According to PBEsol+DMFT at 600 K, Li2NiMn3O8 [R-3m] has a share of the density of states projected onto magnetic ions at the poorer edge of that gap of 23 %. At the PBEsol+DMFT at 600 K level, LiNiO2 [P21/c] (double counting: following, kelvin: 600) shows a share of the density of states projected onto magnetic ions at the poorer edge of that gap of 48 %. At the PBEsol+DMFT at 600 K level, CsCoCl4 [I41/a] (double counting: following, kelvin: 600) shows a share of the density of states projected onto magnetic ions at the poorer edge of that gap of 83 %. At the PBEsol+DMFT at 600 K level, spinel HgCr2O4 (double counting: following, kelvin: 600) shows a share of the density of states projected onto magnetic ions at the poorer edge of that gap of 0.0 %. According to PBEsol+DMFT at 600 K, La2NiTcO6 [P21/c] (double counting: following, kelvin: 600) has a share of the density of states projected onto magnetic ions at the poorer edge of that gap of 61 %. According to PBEsol+DMFT at 600 K, Bi3Mn2Sb3O14 [R-3m] has a share of the density of states projected onto magnetic ions at the poorer edge of that gap of 2 %. According to PBEsol+DMFT at 600 K, Sr3Fe4O7 [Cmmm] (double counting: following, kelvin: 600) has a share of the density of states projected onto magnetic ions at the poorer edge of that gap of 69 %. At the PBEsol+DMFT at 600 K level, Li2NiGaO4 [P-1] (double counting: following, kelvin: 600) shows a share of the density of states projected onto magnetic ions at the poorer edge of that gap of 46 %. According to PBEsol+DMFT at 600 K, delafossite AgFeO2 [R-3m] has a share of the density of states projected onto magnetic ions at the poorer edge of that gap of 6 %. At the PBEsol+DMFT at 600 K level, Ba2NiRuO6 [Fm-3m] (double counting: following, kelvin: 600) shows a share of the density of states projected onto magnetic ions at the poorer edge of that gap of 0.0 %. At the PBEsol+DMFT at 600 K level, KAgCoTe2 [Cccm] (double counting: following, kelvin: 600) shows a share of the density of states projected onto magnetic ions at the poorer edge of that gap of 49 %. At the PBEsol+DMFT at 600 K level, KNiO2 [P21/c] (double counting: following, kelvin: 600) shows a share of the density of states projected onto magnetic ions at the poorer edge of that gap of 0.0 %. At the PBEsol+DMFT at 600 K level, MnInO3 [P63/mmc] shows a share of the density of states projected onto magnetic ions at the poorer edge of that gap of 67 %. At the PBEsol+DMFT at 600 K level, Li2FeTe2 [Ibam] (double counting: following, kelvin: 600) shows a share of the density of states projected onto magnetic ions at the poorer edge of that gap of 68 %. According to PBEsol+DMFT at 600 K, Ba2MnO4F2·H2O [P-421m] (double counting: following, kelvin: 600) has a share of the density of states projected onto magnetic ions at the poorer edge of that gap of 0.0 %. At the PBEsol+DMFT at 600 K level, Na6MnO4 [P63mc] shows a share of the density of states projected onto magnetic ions at the poorer edge of that gap of 1 %. At the PBEsol+DMFT at 600 K level, Na2FeO3 [P-1] shows a share of the density of states projected onto magnetic ions at the poorer edge of that gap of 43 %. According to PBEsol+DMFT at 600 K, Li2FeSiO4 [P21/c] has a share of the density of states projected onto magnetic ions at the poorer edge of that gap of 84 %. According to PBEsol+DMFT at 600 K, ZnCr2O4 [Fd-3m] has a share of the density of states projected onto magnetic ions at the poorer edge of that gap of 79 %. At the PBEsol+DMFT at 600 K level, KLaTcO4 [P4/nmm] (double counting: following, kelvin: 600) shows a share of the density of states projected onto magnetic ions at the poorer edge of that gap of 62 %. At the PBEsol+DMFT at 600 K level, BiCoAsO6 [P312] (double counting: following, kelvin: 600) shows a share of the density of states projected onto magnetic ions at the poorer edge of that gap of 0.0 %. According to PBEsol+DMFT at 600 K, Mn4O7 [P-1] has a share of the density of states projected onto magnetic ions at the poorer edge of that gap of 39 %. According to PBEsol+DMFT at 600 K, Co2TiI7 [C2/m] (double counting: following, kelvin: 600) has a share of the density of states projected onto magnetic ions at the poorer edge of that gap of 0.0 %. According to PBEsol+DMFT at 600 K, BaCoO3 [C2/c] (double counting: following, kelvin: 600) has a share of the density of states projected onto magnetic ions at the poorer edge of that gap of 0.0 %.